DFT results

gaseous W(PF3), name: (trifluorophosphine)tungsten
functional: binary-encounter-Bethe (BEB) theory on Hartree-Fock orbitals with an ωB97M-V threshold
remark: not checked against measurements; its ionization threshold is unsure; Hartree-Fock's electronic state may differ from DFT's; a ground state's spin is unsure
maximum total electron-impact ionization cross section: 11.2 Å²
E(σ_max) for electron-impact ionization: 82 eV

gaseous Ir(C5Me5)(CO), name: carbonyl(pentamethylcyclopentadienyl)iridium
functional: binary-encounter-Bethe (BEB) theory on Hartree-Fock orbitals with an ωB97M-V threshold
remark: not checked against measurements; Hartree-Fock's electronic state may differ from DFT's; a ground state's spin is unsure
maximum total electron-impact ionization cross section: 31.6 Å²
E(σ_max) for electron-impact ionization: 76 eV

gaseous WCl2Br2, name: dibromodichlorotungsten
functional: binary-encounter-Bethe (BEB) theory on Hartree-Fock orbitals with an ωB97M-V threshold
remark: not checked against measurements; Hartree-Fock's electronic state may differ from DFT's
maximum total electron-impact ionization cross section: 17.7 Å²
E(σ_max) for electron-impact ionization: 68 eV

gaseous ZnCl2(SMe2), name: dichloro(dimethyl sulfide)zinc
functional: binary-encounter-Bethe (BEB) theory on Hartree-Fock orbitals with an ωB97M-V threshold
remark: not checked against measurements
maximum total electron-impact ionization cross section: 17.6 Å²
E(σ_max) for electron-impact ionization: 74 eV

gaseous Ta(OH)4, name: tetrahydroxotantalum
functional: binary-encounter-Bethe (BEB) theory on Hartree-Fock orbitals with an ωB97M-V threshold
remark: not checked against measurements; Hartree-Fock's electronic state may differ from DFT's
maximum total electron-impact ionization cross section: 11.4 Å²
E(σ_max) for electron-impact ionization: 92 eV

gaseous TaCl5(AsH3), name: (arsine)pentachlorotantalum
functional: binary-encounter-Bethe (BEB) theory on Hartree-Fock orbitals with an ωB97M-V threshold
remark: not checked against measurements; Hartree-Fock's electronic state may differ from DFT's
maximum total electron-impact ionization cross section: 23.2 Å²
E(σ_max) for electron-impact ionization: 70 eV

gaseous TeH(OMe), name: hydrido(methoxo)tellurium
functional: binary-encounter-Bethe (BEB) theory on Hartree-Fock orbitals with an ωB97M-V threshold
remark: not checked against measurements
maximum total electron-impact ionization cross section: 9.45 Å²
E(σ_max) for electron-impact ionization: 68 eV

gaseous In(NMe3), name: (trimethylamine)indium
functional: binary-encounter-Bethe (BEB) theory on Hartree-Fock orbitals with an ωB97M-V threshold
remark: not checked against measurements
maximum total electron-impact ionization cross section: 15.8 Å²
E(σ_max) for electron-impact ionization: 67 eV